Formula  Case  Method  new W-O bond length in the product [angstrom]  new H-O bond length in the product [angstrom]
α-cristobalite SiO₂(101) surface with 4.9 single silanol groups/nm²  reaction O-W(NtBu)2(NMe2)* + H2O2 → O-W(NtBu)2(OOH)* + HNMe2 (co-reactant's ligand exchange; following O-H* + W(NtBu)2(NMe2)2 → O-W(NtBu)2(NMe2)* + HNMe2; the grafted W is bonded to one O of the surface), simulation cell of area 1.63 nm²  r2SCAN+rVV10  1.96  0.96